First-principles data

ordered Mg₀.₅Zn₀.₅Se [P-4m2], interstitial Fe atom (Feᵢ), alloy with an ordered atomic arrangement; DD-RSH-CAM (remark: a lower state may be missing; less sure for a partly filled d or f shell; this method missed its lab check); (2+/+) CTL above the VBM 2.61 eV; (2+/+) CTL below the CBM 1.14 eV